Calculated properties

Ga$_7$N$_2$P$_3$As$_2$ (Cm) by DFT-PBEsol -> effective mass of electrons 0.07 m_0
Ba2YNbO6 (Fm-3m) by DFT-r2SCAN (remark: doubtful) -> effective mass of electrons 0.71 m_0